| compound | space group | case | method | remark | result | observed |
|---|---|---|---|---|---|---|
| MoGeSi | #31 | (100) surface, d_slab = 10.1 Å | DFT-LDA | - | WF 4.8 eV | - |
| Se | P3121 | neutral O interstitial, 27-atom cell | PBE+D3(BJ) | - | calculated widest band gap in the vicinity of the Fermi level 0.402 eV; calculated energy of the lowest unoccupied state relative to the highest occupied state 0.402 eV | undoped Se (grey (trigonal), P3121): band gap = 1.8 eV |
| CuAg3I4 | #215 | - | GGA-PBEsol | - | B0 37 GPa | - |
| ordered Cd0.75Hg0.25Te | #156 | - | GGA-PBEsol | - | unit-cell parameter a 4.591 Å; c lattice constant 30.10 Å | - |
| In4SnS8 | #160 | P at the S position (next to 2 In and 1 Sn), 1/16 substitution | r²SCAN | doubtful: it includes the strain energy of another functional's geometry | substitution energy E_sub 2.4 eV | - |
| ordered Hf0.5Zr0.5Ge0.5Si0.5O4 | #82 | - | r²SCAN+D3(BJ) | - | hole effective mass mh* harmonically averaged over directions 1.519 m_e; mixing energy relative to Zr2GeSiO8 and Hf2GeSiO8 in the I-4 structure 0.183 meV atom⁻¹ | - |
| ReO3-type MoO3 | #221 | Ta at the Mo position, 1/8 substitution | GGA-PBEsol | doubtful | electronic DOS in a window of about ±0.4 eV centered on the Fermi energy 0.228 states/eV per atom | - |
| BiSbTe3 | - | neutral antisite Bi on the Te sublattice (next to 2 Bi and 1 Sb) in a sheet, simulation box of 20 atoms | GGA-PBEsol | doubtful | WF 4.8 eV | - |
| ScRu | #166 | neutral antisite Ru on the Sc sublattice, +2% biaxial strain in the (111) plane, 32-atom supercell | DFT-LDA | - | electronic DOS in a window of about ±0.4 eV centered on the Fermi energy 0.815 states/eV per atom | - |
| YCo2Ge2 | #139 | - | GGA-PBEsol | - | formation energy per atom -0.7 eV atom⁻¹ | - |
| TiSnS4 | #10 | nanosheet, 2 monolayers | PBE+D3(BJ) | - | energy of cleavage 0.4 J/m2 | - |
| Bi2TaSbO8 | #8 | - | GGA-PBE | - | formation energy per atom -1.7 eV atom⁻¹ | - |
| NbFeSb half-Heusler | - | neutral Fe vacancy, simulation box of 24 atoms | PW91 | doubtful: the moment doesn't fit the electron count, so bands are partly filled on this k-mesh | M_tot per cell 1.688 Bohr magnetons; highest spin moment of any atom 0.144 Bohr magnetons | - |
| CdIn2S4 | I-4 | - | GGA-PBEsol | - | hole effective mass mh* harmonically averaged over directions 0.399 m_e | CdIn2S4 (Fd-3m): hole mass = 0.3 m_e |
| ordered Cd0.5Zn0.5Te | #156 | (11-20) surface, d_slab = 4.4 Å | GGA-PBE | - | conduction band minimum below the vacuum level 3.0 eV | - |
| Ti2HfCN2 | #156 | neutral B interstitial, 24-atom supercell, referenced to the pure elements | r²SCAN | - | formation energy E_f 3.7 eV | - |
| ordered PbTi0.5Hf0.5O3 | #25 | neutral interstitial O, simulation box of 30 atoms | DFT-LDA | - | calculated widest band gap in the vicinity of the Fermi level 1.405 eV; calculated energy of the lowest unoccupied state relative to the highest occupied state 1.405 eV | - |
| NiAl | #191 | (10-11) surface, d_slab = 7.6 Å | MACE-MPA-0 (machine-learned potential) | - | surface energy per unit area 2.0 J/m2 | - |
| GeSb2Se4 | #160 | - | DFT-LDA | - | formation energy per atom -0.3 eV atom⁻¹ | - |
| TiW2NbO8 | #47 | - | GGA-PBEsol | - | V/N 11 A^3/atom | - |
| tetragonal PbO | - | nanosheet, 2 monolayers | DFT-LDA | - | conduction band minimum below the vacuum level 2.7 eV | - |
| AlNbO4 | Cmc21 | - | GGA-PBEsol | - | formation energy per atom -2.7 eV atom⁻¹ | - |
| TaMo2N3 | #25 | - | GGA-PBE | - | unit-cell parameter a 2.903 Å; lattice parameter b 8.604 Å; c lattice constant 5.029 Å | - |
| ordered PtS0.5Se1.5 | #156 | - | DFT-LDA | - | V/N 19 A^3/atom | - |